First-principles data

Formula; Symmetry; Theory; Remark; Total magnetic moment per atom [μB per atom]
Si53Sb; F-43m; DFT-HSE06; -; 0.0
monoclinic SrBiO3; -; r²SCAN+rVV10; -; 0.0
BiSc4Te3; I4/mmm, tetragonal; DFT-r2SCAN; -; 0.0
NaIrSe2; P-3m1; r²SCAN+rVV10; -; 0.0
CaPt3Ag2; P6/mmm, hexagonal; DFT-r2SCAN; -; 0.0
HfPt8; I4/mmm, tetragonal; DFT-r2SCAN; -; 0.0
PtAs; P63/mmc; DFT-r2SCAN; -; 0.0
Ba7Cu24CoO32; Fmm2, orthorhombic; r²SCAN+U; -; 0.0
MgHg3S4; P-43m, cubic; DFT-r2SCAN; -; 0.0
LuAl7Si16O40(O2)4; P1, triclinic; r²SCAN+rVV10; -; 0.0
Dy3Hg4Cd; R-3m; r²SCAN+rVV10; 4f moments left out; 0.0
TlPd3O4; Fm-3m, cubic; DFT-r2SCAN; -; 0.0